We ran HISS on the P–P complex (P$_{Si}$–P$_{Si}$) in alpha-quartz SiO$_2$ in P3$_2$21 (total spin moment of 1 μB in the +1 charge state and 0 μB in the 0 charge state) (remark: one charge is never the lowest (negative U); one vibration describes it poorly; such values missed their lab check) and found that its Huang Rhys factor (charge +1, from the geometry of charge 0) is 58, its effective phonon energy (charge +1, along the +1/0 configuration coordinate) is 34 meV, its Huang Rhys factor (charge 0, from the geometry of charge +1) is 88, its effective phonon energy (charge 0, along the +1/0 configuration coordinate) is 28 meV, its emission width at 0 K (electron capture at charge +1) is 0.80 eV and its emission width at 0 K (hole capture at charge 0) is 0.63 eV.